Calculated properties

crystal, space group, case, functional, result
ZnAl2Se3Te, P1, "neutral Zn-on-Se antisite (site 3 of 3), 35-atom cell", HISS, theoretical widest band gap in the vicinity of the Fermi level 1.914 eV; theoretical E_LUMO − E_HOMO 1.914 eV
V2Ru3In, P4/mmm, "neutral missing Ru atom (4-fold site), 24-atom supercell, referenced to the pure elements", PBEsol, energy of formation 1.24 eV
Pd5AgP, P4/mmm, -, r²SCAN, lattice parameter a 3.930 angstrom; cell parameter along the c axis 6.924 angstrom
SrSnTeO6, P312, "In substituting for Sn, 1 in 6", r2SCAN+rVV10, energy of substitution 2.56 eV